Formula; Space group; Case; Method; Remark; Sharvin conductance per unit width with E_F shifted by -0.2 eV [G₀/nm]; Sharvin conductance per unit width with E_F shifted by -0.1 eV [G₀/nm]; Sharvin conductance per unit width with E_F shifted by +0.1 eV [G₀/nm]; Sharvin conductance per unit width with E_F shifted by +0.2 eV [G₀/nm]
orthorhombic NiSi; Pnma; free-standing (100) slab, 0.77 nm thick,, 12 atomic layers, both faces Si-terminated and cut 0.87 Å above the next Ni layer, 300 K, current along [001]; PBEsol on rescaled r²SCAN geometries; not checked against measurements; 5.22; 4.82; 4.13; 4.46